First-principles data

compound, space group, method, remark, E_f [eV/atom]
In2 Y1 Zn1, P4/mmm, HSE06, doubtful: it includes the strain energy of another functional's geometry, -0.46